[r2SCAN+rVV10] tetragonal C10H6Cl6HgN2 (space group P-4b2, #117): mean electron effective mass = 2.20 electron masses
[r2SCAN+rVV10] tetragonal FrLiMgS2 (space group I-4m2, #119): mean electron effective mass = 0.44 electron masses
[r2SCAN+rVV10] Tl5BiSe4 (space group C2/m): mean electron effective mass = 0.25 electron masses
[r²SCAN] orthorhombic Al4SnS7 (space group Pmn21, #31): mean electron effective mass = 1.20 electron masses